hexagonal palladium monotelluride(11$\bar{2}$0) slab, thickness t = 8.3 Å
functional: HSE06
remark: doubtful: it includes the strain energy of another functional's geometry
E$_{surf}$: 0.45 J m-2

orthorhombic InAu$_{3}$Sn(100) slab (space group Pmmn, no. 59), thickness t = 3.7 Å
functional: r2SCAN
average nearest-neighbour interatomic distance: 2.770 angstrom
extent of the slab's atomic coordinates along the surface normal: 3.856 angstrom
minimum nearest-neighbour distance: 2.701 angstrom

SrAl2 (space group P6/mmm)
functional: PET-OMat-S (machine-learned potential)
ΔE$_{f}$: -0.22 eV atom⁻¹

SrIn2P2 (space group R-3m), (11-20) surface, 8.2 Å film
functional: SOGGA
VBM depth below vacuum: 3.49 eV

monoclinic ScTa$_{5}$Nb$_{10}$C$_{8}$ (space group Pm, no. 6), two dopants in close proximity
functional: PBEsol
density of states within about 0.4 eV of the Fermi energy: 0.524 states/eV per atom

tetragonal Fr$_{2}$KCdF$_{6}$ (space group I4/m, no. 87), neutral F vacancy (site 1 of 2), supercell of 30 atoms
functional: HSE06
remark: doubtful: a label or description may not fit the structure that was computed
density of states within about 0.4 eV of the Fermi energy: 0.461 states/eV per atom

cubic NbIr$_{7}$ (space group Fm$\bar{3}$m, no. 225)
functional: PBEsol
density of states within about 0.4 eV of the Fermi energy: 0.747 states/eV per atom

Ga4N3P (space group R3m), (11-20) surface, 5.0 Å film
functional: r2SCAN
E$_{surf}$: 1.18 J m-2